Calculated properties

Within B2GP-PLYP-D3(BJ)//ωB97X-D3(BJ), the gas-phase dissociation P2 → P + P (parent molecule: diphosphorus) (remark: not checked against measurements) is found to have a D_0 of 4.87 eV.